Task: estimate the PBE0-D3(BJ) result for gaseous Ga(iPr)Cl2.
Answer: d_Ga-C (central atom-ligand bond) 1.958 Å, d_Ga-Cl (central atom-ligand bond) 2.137 Å, intrinsic atomic orbital (IAO) charge of the central Ga atom 0.82 e and Q_Bader of the central Ga 1.45 e

Q: What does ωB97X-D3(BJ) give for gaseous GaMe2Br⁻ (doublet, anion of: bromodimethylgallium)?
A: The distance between the central Ga atom and a coordinating C atom is 2.023 Å, the r(Ga-Br) is 2.487 Å, the bond angle ∠(Br–Ga–C) is 104 degrees and the angle subtended at Ga by two C atoms is 114 degrees.

Q: What does ωB97X-D3(BJ) give for the transition state of the gas-phase ligand exchange Ga(CH3)3 + SiH2Cl2 → GaH(CH3)2 + SiHCl2CH3 (singlet path)?
A: The r(Ga–C) for the bond being broken is 2.15 Å, the MBO of the breaking Ga–C bond is 0.54, the r(Si–H) for the bond being broken is 1.59 Å, the MBO of the breaking Si–H bond is 0.56, the bond-forming Ga···H distance is 1.73 Å and the Mayer bond order of the developing gallium–hydrogen bond is 0.34.

Q: What does ωB97X-D3(BJ) give for the gas-phase silyl-transfer TS leading from the reactants Ga(CH3)3 and SiH4 to the products Ga(SiH3)(CH3)2 and CH4 (reaction path with spin multiplicity 1)?
A: The r(Ga–C) for the bond being broken is 2.18 Å, the MBO of the breaking Ga–C bond is 0.60, the r(H–Si) for the bond being broken is 1.88 Å, the MBO of the breaking H–Si bond is 0.37, the bond-forming Ga···Si distance is 2.61 Å and the Mayer bond order of the developing gallium–silicon bond is 0.45.